Calculated properties

C2H6 adsorbed on the Rh(111) surface by rev-vdW-DF2 (remark: this method missed its lab check on binding energies) -> harmonic Gibbs free energy of adsorption at 10 Pa and 200 °C 0.66 eV, harmonic Gibbs free energy of adsorption at 10 Pa and 300 °C 0.85 eV, harmonic Gibbs free energy of adsorption at 10 Pa and 400 °C 1.04 eV